Simulation summary

Task: estimate the PBE+D3(BJ) result for trigonal Al₂Te₃ [No. 164].
Answer: atomic volume 26.6 Å³ per atom

Task: estimate the DFT (PBEsol) result for tetragonal ScInAl₂N₄ [No. 82] (+1.2% uniaxial strain along [001]).
Answer: atomic volume 12.5 Å³ per atom

Task: estimate the DFT (PBEsol) result for Fe2BiAsO6 [R3].
Answer: atomic volume 11.7 Å³ per atom

Q: What does revPBE+SOC give for rhombohedral Ba₂LaTaO₆ [No. 148] (at 16 GPa)?
A: The theoretical min. direct gap is 3.822 eV.

In the lab, unstrained SiC (cubic, F-43m) shows a smallest direct gap of 6.0 eV (300 K).
Task: estimate the DFT (PBEsol) result for hexagonal SiC [No. 186] (-1% biaxial strain in the (0001) plane).
Answer: theoretical min. direct gap 2.952 eV

Task: estimate the DFT (PBEsol) result for zinc-blende GaSb [F-43m] (+2% biaxial strain in the (001) plane).
Answer: strain energy per atom 5.196 meV per atom and ⟨σ∥⟩ (tension positive) 1.526 GPa

Task: estimate the DFT (PBEsol) result for trigonal Ba₃Si₆N₄O₉ [No. 143] (+3% biaxial strain in the (0001) plane).
Answer: cell parameter a 7.494 Å, c 6.615 Å, density 4.029 g cm⁻³, mean nearest-neighbour (NN) spacing 1.804 Å, minimum distance from Ba to its nearest neighbors 2.666 Å and longest Ba bond length in the first coordination shell 3.107 Å

Q: What does DFT (LDA) give for SnSbCl [P3m1] (at 2 GPa)?
A: The atomic volume is 27.0 Å³ per atom.

Q: What does hybrid DFT (HSE06) give for orthorhombic SnGeO₂ [No. 36]?
A: The theoretical Eg is 2.22 eV.

Q: What does DFT (PBEsol) give for monoclinic CuInW₂O₈ [No. 15] (+2.4% biaxial strain in the (100) plane, other dimensions held)?
A: The hole conductivity effective mass (directional harmonic mean) is 1.878 mₑ, the strain energy per atom is 11.74 meV per atom and the ⟨σ∥⟩ (tension positive) is 6.894 GPa.

Task: estimate the DFT (PBEsol) result for tetragonal Cu₂HfVO₄ [No. 123] (at 16 GPa).
Answer: net magnetization 0.28 μB per atom

Q: What does DFT (PBEsol) give for Pb2ZrNbO6 [P4/mmm] (+1.5% uniaxial strain along [110])?
A: The cell parameter a is 4.106 Å, the c is 8.165 Å, the density is 8.380 g cm⁻³, the mean nearest-neighbour (NN) spacing is 2.195 Å, the minimum distance from Nb to its nearest neighbors is 1.983 Å and the longest Nb bond length in the first coordination shell is 2.053 Å.

Q: What does MACE-MPA-0 (machine-learned potential) give for trigonal HfMoCN [No. 156]?
A: The ΔEf is -0.58 eV atom⁻¹.

Q: What does DFT (r2SCAN) give for orthorhombic SnGePb [No. 44]?
A: The ΔEf is 0.15 eV atom⁻¹.

Q: What does DFT (LDA) give for body-centered cubic Cd?
A: The mean density of states in a window of roughly ±0.2 eV centred on EF is 0.413 states/eV per atom.

Q: What does PET-OMat-S+D3(BJ) (machine-learned potential) give for tetragonal K₂SrH₂Br₂ [No. 123] (at 4 GPa)?
A: The atomic volume is 25.7 Å³ per atom.